With r²SCAN+rVV10, we obtain for a substrate-free HfO2 film 8 cation layers thick, cut parallel to the (100) plane of the antipolar Pbca crystal (indexed on a 10.0 × 5.2 × 5.0 Å cell, bare) (remark: not checked against measurements) an effective coordination number (ECN) in cation layer 1 from the surface, top and bottom averaged of 5.4, an effective coordination number (ECN) in cation layer 2 from the surface, top and bottom averaged of 6.8, an effective coordination number (ECN) in cation layer 3 from the surface, top and bottom averaged of 6.9 and an effective coordination number (ECN) in cation layer 4 from the surface, top and bottom averaged of 6.9.